r2SCAN gives Sc5AsS5 in C2/m an electrical resistivity at 300 K of 26 μΩ-cm.
r2SCAN gives CaCu5 in P6/mmm an electrical resistivity at 300 K of 6 μΩ-cm.
r2SCAN gives ZrIn2 in I41/amd an electrical resistivity at 300 K of 24 μΩ-cm.
r2SCAN predicts that B2 LaMg in Pm-3m has an electrical resistivity at 300 K of 59 μΩ-cm.
r2SCAN gives La2YO3 in P-3m1 an electrical resistivity at 300 K of 50 μΩ-cm.
r2SCAN gives HfTiN2 in P4/mmm an electrical resistivity at 300 K of 24 μΩ-cm.
r2SCAN predicts that Ba4RhAgZn2 in P-6m2 has an electrical resistivity at 300 K of 61 μΩ-cm.
r2SCAN predicts that SmAg2Si2 in I4/mmm has an electrical resistivity at 300 K of 12 μΩ-cm.
r2SCAN predicts that Co3Al9Si in P63/mmc has an electrical resistivity at 300 K of 16 μΩ-cm.
Experimentally, MoB2 (hexagonal, P6/mmm) has a resistivity of 45 μΩ cm. r2SCAN gives beta-MoB2 in R-3m an electrical resistivity at 300 K of 10 μΩ-cm.
r2SCAN predicts that Co3Ge7 in Im-3m has an electrical resistivity at 300 K of 50 μΩ-cm.
PBEsol predicts that Fe7Co in P4/mmm has an electrical resistivity at 300 K of 9 μΩ-cm.